{"formula": "Ba2CaB2O6", "sg": "C2/m, monoclinic", "xc": "r2SCAN meta-GGA", "lattice thermal conductivity anisotropy ratio κ_max/κ_min at 300 K (BTE, r2SCAN)": 1.54, "lowest directional κ_L at 300 K (r2SCAN, phonon BTE) [W/m-K]": 2.13, "mean relative phonon linewidth at 300 K (r2SCAN) [%]": 3.2, "r2SCAN Boltzmann-transport lattice thermal conductivity κ_l along the best-conducting direction at 300 K [W/m-K]": 3.29, "thermal-conductivity-weighted median phonon mean free path at 300 K from r2SCAN BTE calculations [nm]": 18.0, "κ_L (avg., isotopically pure, 300 K, r2SCAN-BTE) [W/m-K]": 2.67}
{"formula": "lithium titanium nitride (LiTi2N3)", "sg": "Cmcm, orthorhombic", "xc": "r2SCAN meta-GGA", "lattice thermal conductivity anisotropy ratio κ_max/κ_min at 300 K (BTE, r2SCAN)": 2.12, "lowest directional κ_L at 300 K (r2SCAN, phonon BTE) [W/m-K]": 15.37, "mean ratio of phonon line width to phonon frequency at 300 K (DFT-BTE, r2SCAN) [%]": 1.4, "r2SCAN Boltzmann-transport lattice thermal conductivity κ_l along the best-conducting direction at 300 K [W/m-K]": 32.62, "thermal-conductivity-weighted median phonon mean free path at 300 K from r2SCAN BTE calculations [nm]": 76.7, "κ_L (avg., isotopically pure, 300 K, r2SCAN-BTE) [W/m-K]": 21.55}